Simulation summary

* TiNi4Zn2Ge (No. 123), P4/mmm order with 67% unlike pairs: MACE-MPA-0 (machine-learned potential) mean atomic volume 12.5 A^3/atom